Calculated properties

At the rev-vdW-DF2 level, SiHCl₂/Si-terminated Mo₃Si(110) with an Br precoverage of 7.4 nm⁻² (1.35 nm² cell) (remark: an adsorbed state may be short-lived) shows a shortest Si–Mo bond length between adsorbate and surface of 2.65 Å, a longest chlorine-silicon bond length in the adsorbate of 2.12 Å and a d(Si–H) in the adsorbate of 1.48 Å.
At the TASK on r²SCAN geometries level, crystalline BAs (F-43m) containing 6.25 Si_As impurities per hundred As sites (2.3×10²¹ cm⁻³) (periodic array of neutral dopants, at the undoped r2SCAN lattice, no spin-orbit coupling) (remark: not checked against measurements; the Fermi level is uncertain) shows an E_VBM − E_F of 0.627 eV and a CBM position above E_F of 2.114 eV.
At the optB86b-vdW on r²SCAN geometries level, a beryllium dopant on a nickel site in NiSi (nickel monosilicide) [Pnma] (remark: not checked against measurements) shows a defect formation energy of dissolved Be, chemical potentials fixed by bulk Be and bulk Ni of 1.90 eV.
According to r²SCAN, a rhenium dopant on a niobium site in NbAl₃ (niobium trialuminide) [I4/mmm] (rich limits set by the pure elements or spontaneous vacancies, ignoring other compounds) (remark: not checked against measurements) has a defect formation energy of dissolved Re, Nb-rich chemical potentials, bulk Re reference of 1.21 eV and a defect formation energy of dissolved Re, Al-rich chemical potentials, bulk Re reference of -0.71 eV.
According to r²SCAN+rVV10, the band of the bend of OH bonded to Si (the higher in wavenumber of 2 such; one mode per cell) at the reacting site after the step B-O-H* + HfCl4 → B-O-HfCl3* + HCl (earlier: BCl3 binds at O-H and loses Cl as HCl, then H2O replaces the grafted group's Cl with OH, releasing HCl (twice)) on α-cristobalite SiO₂(101) surface with 4.9 single silanol groups per nm² (1.6 nm² cell) (remark: such values missed their lab check in r2SCAN+rVV10; the product may have lower forms) has a harmonic frequency ω of 1057 cm⁻¹ and a harmonic vibrational frequency upon H-to-D isotopic substitution of 784 cm⁻¹.
According to r²SCAN+rVV10, (001)-oriented polar orthorhombic Hf₀.₅Zr₀.₅O₂ (space group Pca2_1) between short-circuited (110)-oriented gold electrodes (8 cation planes thick, ordered alloy, fcc Au strained to fit the film, abrupt single-domain model, polarization counted from cubic fluorite) (remark: not checked against measurements) has a mean out-of-plane polar cation–anion displacement δ_z in the bulk crystal of 0.29 Å.
At the LAK on r²SCAN geometries level, an In atom (bonded to 5 O; 2.51 Å from the defect) at interstitial H (charge +1; as a hydroxyl; nearest metals In at 2.5 Å, Ga at 2.6 Å, In at 2.7 Å, In at 2.7 Å and In at 2.7 Å) in amorphous InGaZnO_x (In/Ga/Zn molar ratio 3/1/1) (remark: such values missed their lab check, which had only other elements; a learned potential made the glass; the sign means little, as η is near 1) shows a ¹¹⁵In NQCC (C_Q) of 207 MHz.
According to r²SCAN+rVV10, polar Pca2₁ ZrO₂ with cation-site fractions of 6.25% Ge and 6.25% Ce (stress-free, one quasi-random Zr28Ge2Ce2O64 cell) (remark: not checked against measurements) has an a-axis length of 5.307 Å, a cell parameter b of 5.080 Å and a unit-cell parameter c of 5.093 Å.